## SrCaHfZrO6 (I-4, no. 82)
DFT-PBEsol results
remark: doubtful: it includes the strain energy of another functional's geometry
energy of mixing from SrCaHf2O6 and SrCaZr2O6 in the I-42m structure: 0.208 meV/atom